With ωB97M-V//ωB97X-D3(BJ), we obtain for the gas-phase formation of SiCl2(OCH3)2 and H2 from SiHCl2OCH3 and CH3OH by protonolysis an Eckart tunneling correction factor for the highest transition state at 100 °C of 3.9, an Eckart tunneling correction factor for the highest transition state at 200 °C of 2.1, an Eckart tunneling correction factor for the highest transition state at 300 °C of 1.6 and an Eckart tunneling correction factor for the highest transition state at 400 °C of 1.4.

With ωB97M-V//ωB97X-D3(BJ), we obtain for the gas-phase ligand exchange SnCl4 + GeH4 → SnHCl3 + GeH3Cl an Eckart tunneling correction factor for the highest transition state at 100 °C of 1.1, an Eckart tunneling correction factor for the highest transition state at 200 °C of 1, an Eckart tunneling correction factor for the highest transition state at 300 °C of 1 and an Eckart tunneling correction factor for the highest transition state at 400 °C of 1.